PET-MAD-S 1.6 (machine-learned potential) predicts that lithium gold carbide (LiAuC2) (space group P-6m2) has a lowest optical phonon at the zone centre (negative if imaginary) of 140.5 cm⁻¹. hybrid DFT (HSE06) predicts that MoNi5 (space group Cmmm) has a volume of 11.2 Å³ per atom. TM gives TiTe3 (space group P21/m) a density of states within about 0.4 eV of the Fermi level of 0.373 states/eV per atom. MGGAC predicts that Zn4STe3 (space group R3m) has a computed smallest direct gap of 1.494 eV. DFT-PBEsol gives intermetallic SrLa2Ga3 (space group P4/mmm) a bulk modulus of 48 GPa. PET-MAD-S 1.6 (machine-learned potential) predicts that intermetallic LiZn2GaAl (space group I-4m2) has a lowest optical phonon at the zone centre (negative if imaginary) of 105.1 cm⁻¹. GAM predicts that hafnium zirconium niobium nitride (HfZr2NbN4) (space group Pmmm) has a volume of 11.8 Å³ per atom. PET-OMAD-S (machine-learned potential) predicts that cadmium lead sulfide (CdPb4S5) (space group Immm) has a bulk modulus of 56 GPa.